Calculated properties

DFT (PBEsol) predicts that BCu₂InTe₄ (space group No. 82) has a formation energy of 0.00 eV per atom. optB88-vdW predicts that Al₃Ca₂ (space group No. 43) has an average DOS within approximately ±0.2 eV of the Fermi level of 0.478 states/eV per atom. BEEF-vdW predicts that MgMnPt₂ (space group No. 65) has an average DOS within approximately ±0.4 eV of the Fermi level of 0.344 states/eV per atom, a spin polarisation in the vicinity of the Fermi level of -16.34 % and a maximum spin magnetic moment on a single atom of 3.926 Bohr magnetons. AM05 predicts that Au2PdIn (space group I4/mmm) has an average DOS within approximately ±0.2 eV of the Fermi level of 0.349 states/eV per atom and a Fermi-surface average of vF of 10.22 10⁵ m/s.